First-principles data

* CoFe2 (space group Cmcm): PBEsol+SOC (remark: doubtful) net magnetic moment μ 0.7 μ_B/atom
* TiTaNiAl5 (space group P4/mmm): r2SCAN meta-GGA net magnetic moment μ 0.2 μ_B/atom
* Co4CO (space group Fdd2): DFT (PBEsol) (remark: doubtful) net magnetic moment μ 0.6 μ_B/atom
* VCu8 (space group I4/mmm), at the lattice parameters of VRh8: r2SCAN meta-GGA net magnetic moment μ 0.3 μ_B/atom